Simulation summary

CuGaS₂ in Pmm2, orthorhombic; HSEsol (remark: doubtful: it includes the strain energy of another functional's geometry); energy relative to the I-42d order: 11.62 meV/atom
CuGaSe₂ in P4̄m2, tetragonal; DFT-PBE; energy relative to the I-42d order: 10.76 meV/atom